Simulation summary

RuCuZn (P4/nmm), constrained to the RuCuAl lattice by r²SCAN → D(E) averaged from about 0.2 eV below to about 0.2 eV above EF 0.269 states/eV per atom
In2GaB6 (R-3m) by SG4 → D(E) averaged from about 0.2 eV below to about 0.2 eV above EF 0.233 states/eV per atom
Zr2InC (R3m) by r²SCAN → D(E) averaged from about 0.2 eV below to about 0.2 eV above EF 0.261 states/eV per atom, average band velocity magnitude at EF 5.974 10⁵ m/s
VRu2 (Immm), +1.6% equibiaxial strain in (100), other strain components zero by rev-vdW-DF2 → D(E) averaged from about 0.2 eV below to about 0.2 eV above EF 1.426 states/eV per atom, average band velocity magnitude at EF 3.186 10⁵ m/s
LaYCu2 (Amm2) by HISS → D(E) averaged from about 0.2 eV below to about 0.2 eV above EF 0.691 states/eV per atom, average band velocity magnitude at EF 3.411 10⁵ m/s
NiGaAs (P4/nmm) by GGA-PBEsol → D(E) averaged from about 0.2 eV below to about 0.2 eV above EF 0.406 states/eV per atom, direction-averaged Drude plasma frequency 4.779 eV, in-plane Drude plasma frequency 4.717 eV, c-axis Drude plasma frequency 4.902 eV, (ρλ)_avg over directions 12.40 10⁻¹⁶ Ω m², basal-plane ρλ 13.09 10⁻¹⁶ Ω m²
ordered ZrAs0.5P0.5 (R3m) by HSE → D(E) averaged from about 0.2 eV below to about 0.2 eV above EF 0.119 states/eV per atom
A15 V3Ga by mBEEF → D(E) averaged from about 0.2 eV below to about 0.2 eV above EF 1.711 states/eV per atom
A15 Ta3Sn, -3.6% (001) biaxial strain by r²SCAN → D(E) averaged from about 0.2 eV below to about 0.2 eV above EF 0.878 states/eV per atom, total energy per atom referenced to zero strain 55.99 meV per atom, mean in-plane stress σ∥ (positive = tensile) -15.04 GPa
Ta2VMo3 (P4/mmm), constrained to the Ta2NbMo3 lattice by LAK → D(E) averaged from about 0.2 eV below to about 0.2 eV above EF 0.932 states/eV per atom
bct Sn (I4/mmm) by DFT-LDA → D(E) averaged from about 0.2 eV below to about 0.2 eV above EF 0.530 states/eV per atom, average band velocity magnitude at EF 15.19 10⁵ m/s
TaV2N3 (P4/mmm), on the lattice of TaNb2N3 by LDA+SOC → D(E) averaged from about 0.2 eV below to about 0.2 eV above EF 1.073 states/eV per atom, maximum site-projected spin moment 0.106 μ_B, largest absolute orbital contribution to an atom's magnetic moment 0.005 μ_B
SrZnInGa2 (Imm2) by WC → D(E) averaged from about 0.2 eV below to about 0.2 eV above EF 0.283 states/eV per atom
TaHf2W3 (P4/mmm) by TPSS → D(E) averaged from about 0.2 eV below to about 0.2 eV above EF 1.282 states/eV per atom
Zr2PdPt3Al2 (P3m1), constrained to the Zr2PdNi3Al2 lattice by r2SCAN+SOC → D(E) averaged from about 0.2 eV below to about 0.2 eV above EF 0.485 states/eV per atom
cubic ZrN, under uniaxial strain of +1.5% in the [111] direction by TPSS → D(E) averaged from about 0.2 eV below to about 0.2 eV above EF 0.333 states/eV per atom, average band velocity magnitude at EF 10.01 10⁵ m/s